First-principles data

| crystal | symmetry | case | functional | result |
|---|---|---|---|---|
| BeCdGeO4 | I-4 | bismuth replacing germanium (BiGe), sublattice concentration 1/5 | r²SCAN | lattice constant a 4.884 Å; lattice constant c 7.355 Å; mean distance from the doped site to its 4 nearest neighbours 2.102 Å; change in volume per atom 3.765 % |
| HfSn4S6Se4 | P3m1 | - | r2SCAN+D3(BJ) | lattice constant a 3.712 Å; lattice constant c 30.23 Å |